hybrid DFT (HSE06) predicts that hafnium germanate in I41/amd has a formation energy per atom of -2.76 eV/atom.
AM05 predicts that the N_O defect (site 1 of 5) in NaBaScSi2O7 in P21/m (1 of 14 replaced) has a net spin magnetic moment per cell of 1 μB and a maximum local spin moment of 0.479 μB.
DFT (PBEsol) gives the (100) facet of BeAg2SnS4 in I-4 (5.6 Å thick) a surface energy γ of 0.60 J/m².
hybrid DFT (HSE06) gives the (110) facet of Ca2ZnO3 in Cmc21 (11.2 Å thick) an average nearest-neighbor distance ⟨d_NN⟩ of 2.055 Å, a height difference between the highest and lowest nuclei in the film of 11.54 Å and a minimum atomic pair distance r_min of 1.933 Å.
rVV10 predicts that Nb5Se2 in I4/mmm has a density of states N(E) averaged over approximately E_F ± 0.4 eV of 0.764 states/eV per atom.
r²SCAN+D3(BJ) gives ZnSbN in Cm (remark: doubtful: the average over energy may be far from the value at the Fermi level itself, and can even change the other way) a density of states N(E) averaged over approximately E_F ± 0.4 eV of 0.168 states/eV per atom.
DFT-LDA gives the (010) facet of Ti4CuSi4 in C2/m (3.6 Å thick) a density of states N(E) averaged over approximately E_F ± 0.2 eV of 1.166 states/eV per atom.
DFT (r2SCAN) predicts that La5Sn3Br in P63/mcm has a density of states N(E) averaged over approximately E_F ± 0.4 eV of 0.769 states/eV per atom.
PBEsol+SOC predicts that the (11-20) facet of ordered MgS0.5Te0.5 in R3m (8.5 Å thick) has a calculated minimum direct band gap of 2.242 eV.
DFT-LDA predicts that the (100) surface of Au2Cu8Si in C2/m (12.7 Å film) has a density of states N(E) averaged over approximately E_F ± 0.2 eV of 0.278 states/eV per atom.
DFT (PBEsol) predicts that HfZr2NbN4 in P4/mmm (remark: without LO-TO splitting) has an ω_max(Γ) of 619 1/cm.
PET-OMat-S (machine-learned potential) gives ordered Hf0.75Ti0.25C in Cmce a K_0 of 214 GPa.
hybrid DFT (HSE06) predicts that the (11-20) facet of CaAg2S2 in P-3m1 (10.3 Å thick) has an electron affinity of 3.36 eV.
DFT-LDA predicts that the (10-11) facet of Mg4YCu2 in R-3m (8.1 Å thick) (remark: doubtful: it includes the strain energy of another functional's geometry) has a surface energy γ of 1.02 J/m².
DFT (r2SCAN) predicts that Cs2LiSb in Cmcm has a volume of 44.0 Å³ per atom.
r²SCAN+SOC predicts that the (101) facet of PtAl4Ge in P4/mmm (6.9 Å thick) (remark: doubtful: it includes the strain energy of another functional's geometry) has a surface energy γ of 0.98 J/m².